{"formula": "Co2HfSi2", "sg": "I4/mmm", "case": "+1.5% biaxial strain in the (100) plane", "xc": "DFT (r2SCAN)", "average volume per atom [A^3/atom]": 13}
{"formula": "FrOsF6", "sg": "R-3m", "case": "+1% biaxial strain in the (10-10) plane", "xc": "r²SCAN+D3(BJ)-ATM", "average volume per atom [A^3/atom]": 20}
{"formula": "AgAlGeSe3S", "sg": "P1", "xc": "DFT-PBEsol", "average volume per atom [A^3/atom]": 24}
{"formula": "TaNb2Se6H3", "sg": "Cm", "xc": "rVV10", "average volume per atom [A^3/atom]": 17}
{"formula": "Sn3NiN", "sg": "Cmcm", "xc": "DFT-PBEsol", "average volume per atom [A^3/atom]": 17}
{"formula": "ordered In0.75Al0.25P0.25Sb0.75", "sg": "Amm2", "xc": "PET-MAD-S 1.6 (machine-learned potential)", "average volume per atom [A^3/atom]": 31}
{"formula": "ordered Hg0.75Zn0.25S0.25Te0.75", "sg": "R3m", "xc": "Stillinger-Weber (force field)", "average volume per atom [A^3/atom]": 30}
{"formula": "Ni2CuAl3", "sg": "Cmmm", "xc": "r²SCAN+rVV10", "average volume per atom [A^3/atom]": 12}
{"formula": "Rh3NiAl2", "sg": "P4/mmm", "xc": "hybrid DFT (HSE06)", "average volume per atom [A^3/atom]": 13}
{"formula": "NaCaP", "sg": "F-43m", "xc": "mBEEF", "average volume per atom [A^3/atom]": 26}
{"formula": "antiperovskite La3InO", "sg": "Pm-3m", "xc": "r²SCAN+D4", "average volume per atom [A^3/atom]": 26}
{"formula": "CSi11", "sg": "P3m1", "xc": "DFT-PBEsol", "average volume per atom [A^3/atom]": 18}